Calculated properties

According to a mean-field microkinetic model on r2SCAN+rVV10//rev-vdW-DF2 (worse than guessing on published processes), the Ru(CO)5/(CH3)2NNH2 thermal ALD process for Ru on Ru(0001) (doses: 10 Pa for 2 s then 100 Pa for 10 s, with 5 s purges) (remark: this model missed its lab check; the model has no sink for the precursor's carbon, so any that stays limits growth; no growth of Ru, with solid C favoured; that may be false, as this functional puts deposition too far uphill) has a net Ru growth per cycle (100 °C) of 0.15 atoms/nm².

According to a mean-field microkinetic model on r2SCAN+rVV10//rev-vdW-DF2 (worse than guessing on published processes), thermal ALD of RuSi on Ru/Si-terminated CsCl-type RuSi(110) from RuCp2, then SiCl4, then H2 (doses: 10 Pa for 2 s then 100 Pa for 10 s then 100 Pa for 10 s, with 5 s purges) (remark: this model missed its lab check; growth from the precursor alone may be false; the model has no sink for the precursor's carbon, so any that stays limits growth; self-limited growth; the deposit may be partly another silicide or the metal) has a net Ru growth per cycle (400 °C) of 1.5 atoms/nm² and a net Si growth per cycle (400 °C) of 2.0 atoms/nm².